Calculated properties

crystal & symmetry & case & method & remark & result & measured \\
\hline
cubic BaTiO3 & Pm-3m & - & HLE16 & - & mean electronic relative permittivity 6.773; long-wavelength refractive index (mean over directions) 2.602; birefringence (extraordinary less ordinary index) 0.000 & refractive index 2.4 (cubic perovskite, single crystal); BaTiO3 (P4mm): electronic permittivity 5.8 (from n squared); BaTiO3 (tetragonal, P4mm): size of the birefringence 0.055 (single crystal, at 589 nm, 298 K, optically negative, nc < na) \\
rhombohedral Ba$_{3}$SeO$_{6}$ & R$\bar{3}$ & - & PBEsol & - & mean electronic relative permittivity 4.349; long-wavelength refractive index (mean over directions) 2.085; birefringence (extraordinary less ordinary index) -0.018 & - \\
monoclinic SrCaAl$_{2}$Si$_{2}$O$_{8}$F$_{2}$ & C2 & -2.25% biaxial strain in the (010) plane & SG4 & - & mean electronic relative permittivity 2.982; long-wavelength refractive index (mean over directions) 1.727 & - \\
tetragonal KRbBr$_{2}$F$_{2}$ & I4mm & - & r²SCAN & - & mean electronic relative permittivity 2.677; long-wavelength refractive index (mean over directions) 1.636; birefringence (extraordinary less ordinary index) 0.407 & - \\
orthorhombic KAgO$_{2}$ & Cmcm & - & r2SCAN+D4 & - & mean electronic relative permittivity 4.010; long-wavelength refractive index (mean over directions) 2.002 & - \\
PbZn2CdSe2Te2 & Cm & - & r²SCAN & - & mean electronic relative permittivity 8.787; long-wavelength refractive index (mean over directions) 2.964 & - \\
monoclinic Mg$_{6}$SSe$_{2}$Te$_{3}$ & Pm & +2.4% biaxial strain in the (100) plane & r2SCAN+D3(BJ)-ATM & - & mean electronic relative permittivity 4.634; long-wavelength refractive index (mean over directions) 2.153 & - \\
monoclinic ZnTa$_{2}$O$_{6}$ & C2 & - & PBEsol & - & mean electronic relative permittivity 4.551; long-wavelength refractive index (mean over directions) 2.133 & - \\
monoclinic Ca$_{3}$PBrI$_{2}$ & Pm & on the lattice of Cd3PBrI2 & r²SCAN & - & mean electronic relative permittivity 3.861; long-wavelength refractive index (mean over directions) 1.965 & - \\
CdAlAsSe & R3m & - & PBEsol & doubtful & mean electronic relative permittivity 8.902; long-wavelength refractive index (mean over directions) 2.984 & - \\
monoclinic Pb$_{2}$ZnO$_{2}$BrCl & Cm & - & r²SCAN & - & mean electronic relative permittivity 4.969; long-wavelength refractive index (mean over directions) 2.229 & - \\
monoclinic Sn$_{3}$S$_{2}$BrCl & Cm & - & PBEsol & doubtful & mean electronic relative permittivity 9.462; long-wavelength refractive index (mean over directions) 3.076 & - \\